Computed values

Au1 Fe1 N1 Ni2 (space group P4/mmm, tetragonal)
functional: r2SCAN meta-GGA
n(Fe 3d) per atom summed over filled states: 6.5
centroid of the occupied Fe 3d PDOS (EF = 0): -3.45 eV
n(Ni 3d) per atom summed over filled states: 8.8
centroid of the occupied Ni 3d PDOS (EF = 0): -1.67 eV
n(Au 5d) per atom summed over filled states: 9.7
centroid of the occupied Au 5d PDOS (EF = 0): -4.90 eV

C12H10CuN4O11 (space group P-1, triclinic)
functional: r2SCAN+rVV10
n(Cu 3d) per atom summed over filled states: 9.2
normalized first moment of the occupied Cu 3d projected density of states about the VBM: -2.09 eV
n(C 2p) per atom summed over filled states: 2.4
normalized first moment of the occupied C 2p projected density of states about the VBM: -5.30 eV
n(O 2p) per atom summed over filled states: 4.6
normalized first moment of the occupied O 2p projected density of states about the VBM: -3.95 eV

Cr1 H2 O10 P3 (space group P2_1/c, monoclinic)
functional: r2SCAN+U
n(Cr 3d) per atom summed over filled states: 4.0
normalized first moment of the occupied Cr 3d projected density of states about the VBM: -2.16 eV
n(H 1s) per atom summed over filled states: 0.4
normalized first moment of the occupied H 1s projected density of states about the VBM: -8.35 eV
n(P 3p) per atom summed over filled states: 1.1
normalized first moment of the occupied P 3p projected density of states about the VBM: -6.55 eV

AcBiOSe2 (space group P4/nmm)
functional: r2SCAN+rVV10
n(Bi 6s) per atom summed over filled states: 1.9
normalized first moment of the occupied Bi 6s projected density of states about the VBM: -10.33 eV
n(Bi 6p) per atom summed over filled states: 2.1
normalized first moment of the occupied Bi 6p projected density of states about the VBM: -3.04 eV
n(Ac 6d) per atom summed over filled states: 1.2
normalized first moment of the occupied Ac 6d projected density of states about the VBM: -2.22 eV

Al2 Ga1 Ge2 Ru1 Sc3 (space group Amm2, orthorhombic)
functional: r2SCAN meta-GGA
n(Sc 3d) per atom summed over filled states: 1.8
centroid of the occupied Sc 3d PDOS (EF = 0): -2.15 eV
n(Ru 4d) per atom summed over filled states: 7.6
centroid of the occupied Ru 4d PDOS (EF = 0): -2.16 eV
n(Ga 4s) per atom summed over filled states: 1.1
centroid of the occupied Ga 4s PDOS (EF = 0): -7.09 eV

Hf1 Ni1 Rh1 Ti1 (space group F-43m, cubic)
functional: r2SCAN meta-GGA
n(Rh 4d) per atom summed over filled states: 8.3
centroid of the occupied Rh 4d PDOS (EF = 0): -3.61 eV

Si11 Yb8 (space group Imm2, orthorhombic)
functional: r2SCAN meta-GGA
n(Yb 5d) per atom summed over filled states: 2.0
centroid of the occupied Yb 5d PDOS (EF = 0): -3.37 eV
n(Yb 4f) per atom summed over filled states: 13.7
centroid of the occupied Yb 4f PDOS (EF = 0): -0.34 eV
n(Si 3p) per atom summed over filled states: 2.8
centroid of the occupied Si 3p PDOS (EF = 0): -3.27 eV

Ag1 Ba4 In1 Se6 (space group P2_1/c, monoclinic)
functional: r2SCAN+rVV10
n(Ag 4d) per atom summed over filled states: 9.9
normalized first moment of the occupied Ag 4d projected density of states about the VBM: -3.27 eV
n(Ba 5p) per atom summed over filled states: 6.0
normalized first moment of the occupied Ba 5p projected density of states about the VBM: -12.56 eV
n(In 5s) per atom summed over filled states: 1.0
normalized first moment of the occupied In 5s projected density of states about the VBM: -6.46 eV

YHgTc2O8 (space group P-3m1)
functional: r2SCAN+rVV10
n(O 2p) per atom summed over filled states: 4.7
centroid of the occupied O 2p PDOS (EF = 0): -5.30 eV

Al1 O4 Rh1 (space group I4_1md, tetragonal)
functional: r2SCAN meta-GGA
n(Al 3p) per atom summed over filled states: 0.6
centroid of the occupied Al 3p PDOS (EF = 0): -4.72 eV
n(Rh 4d) per atom summed over filled states: 6.8
centroid of the occupied Rh 4d PDOS (EF = 0): -3.86 eV
n(O 2p) per atom summed over filled states: 4.9
centroid of the occupied O 2p PDOS (EF = 0): -3.58 eV

C18H17BrO4 (space group P-1, triclinic)
functional: r2SCAN+rVV10
n(C 2p) per atom summed over filled states: 2.7
normalized first moment of the occupied C 2p projected density of states about the VBM: -5.34 eV
n(H 1s) per atom summed over filled states: 0.7
normalized first moment of the occupied H 1s projected density of states about the VBM: -5.86 eV
n(O 2p) per atom summed over filled states: 4.2
normalized first moment of the occupied O 2p projected density of states about the VBM: -4.47 eV

F6 Li1 Pb1 Rb1 (space group P-31c, trigonal)
functional: r2SCAN meta-GGA
n(F 2p) per atom summed over filled states: 5.6
normalized first moment of the occupied F 2p projected density of states about the VBM: -0.81 eV